First-principles data

At the DFT (PBEsol) level, HfTi3Si4 in Pm, No. 6 (+2% biaxial strain in the (001) plane, other dimensions held) shows a density of states within about 0.2 eV of the Fermi level of 0.305 states/eV per atom, an energy relative to the unstrained cell of 12.63 meV/atom and a mean in-plane stress, positive in tension of 6.968 GPa.